Computed values

Compound  Symmetry  System  Functional  Average isomer shift relative to CaSnO<sub>3</sub> or SnO<sub>2</sub> [mm/s]
Sn<sub>2</sub>Pd<sub>3</sub>Se<sub>2</sub>  R-3m  Sn-119 Mossbauer data  r2SCAN meta-GGA  2.91
Sn<sub>3</sub>CoSr  I4mm  Sn-119 Mossbauer data  r2SCAN meta-GGA  2.15
Sn<sub>2</sub>S<sub>3</sub>O<sub>12</sub>  P-1  Sn-119 Mossbauer data  r2SCAN meta-GGA  2.04
Sn<sub>3</sub>Pt<sub>2</sub>MgSr<sub>2</sub>  Cm  Sn-119 Mossbauer data  r2SCAN meta-GGA  1.91
Sn3SbF9  Pbcm  119Sn Mössbauer spectrum  r2SCAN meta-GGA  3.53
ordered Cs<sub>1.5</sub>Na<sub>0.5</sub>ZnSn  Pm  Sn-119 Mossbauer data  r2SCAN meta-GGA  2.03
Bi<sub>3</sub>Sn<sub>3</sub>La<sub>8</sub>  C2  Sn-119 Mossbauer data  r²SCAN+rVV10  1.90
Ca2MgRh2Sn3  Cm  119Sn Mössbauer spectrum  r2SCAN meta-GGA  1.79
Sn<sub>3</sub>Te  P4/mmm  Sn-119 Mossbauer data  r²SCAN+rVV10  2.65
Sn<sub>13</sub>Pt<sub>4</sub>Ca<sub>7</sub>  P4/m  Sn-119 Mossbauer data  r2SCAN meta-GGA  2.00
Sn<sub>3</sub>NiSr<sub>2</sub>  Fmmm  Sn-119 Mossbauer data  r2SCAN meta-GGA  1.97
Sn<sub>2</sub>Mg<sub>2</sub>Ca  P4/nmm  Sn-119 Mossbauer data  r2SCAN meta-GGA  2.02